| compound | symmetry | case | functional | remark | density of states within about 0.4 eV of the Fermi level [states/eV per atom] |
|---|---|---|---|---|---|
| Hf2NiSi2 | C2/m | neutral H interstitial, 30-atom cell | PBEsol | doubtful: the average over energy may be far from the value at the Fermi level itself, and can even change the other way | 0.476 |